When a (110) slab of RuPt [P4/nmm] (slab thickness = 5.7 Å) is calculated with BEEF-vdW (remark: doubtful), the density of states within about 0.2 eV of the Fermi level is 1.117 states/eV per atom. When the neutral In self-interstitial in BaAu2In [R-3m] (32-atom supercell) is calculated with r2SCAN, the density of states within about 0.4 eV of the Fermi level is 0.532 states/eV per atom. When a neutral O interstitial in La4Zn3Bi8 [Fmm2] (30-atom supercell, elemental reference states) is calculated with PBEsol, the formation energy is -2.51 eV. When a (111) slab of L12 VPd3 (slab thickness = 6.6 Å) is calculated with HSE06 (remark: doubtful: it includes the strain energy of another functional's geometry), the surface energy is 1.30 J/m2.